First-principles data

HISS run on Co-Pt compound CoPt7 (Fm-3m) (remark: doubtful) finished: frequency of the lowest Γ-point optical mode (negative values denote imaginary frequencies) = 85.98 1/cm
EAM (force field) run on Co-Pd compound CoPd5 (C2/m) finished: incompressibility = 204 GPa
HSE06 run on barium lead bromide (Ba4PbBr10) (I4/m) finished: me* = 1.37 m_e
LDA run on indium telluride (In2Te) (P6_3/mmc), at the lattice parameters of In2Se finished: average DOS within approximately ±0.2 eV of the Fermi level = 0.362 states/eV per atom
HSE06 run on B2PAs (I-42d), +1.6% [001] uniaxial strain finished: average transverse strain = -0.283 %
PET-OMat-S (machine-learned potential) run on Mn-Fe-Ni compound Mn5Fe4Ni (P4/mmm) finished: incompressibility = 167 GPa
PET-OMat-S (machine-learned potential) run on HfTaC2 (R-3m), -1% biaxial strain in the (10-10) plane finished: strain energy = 4.281 meV per atom, mean biaxial stress (tension positive) = -5.879 GPa
PBEsol run on zirconium titanium nickel silicide (ZrTi2NiSi4) (Pm) finished: atomic volume = 15.1 Å³ per atom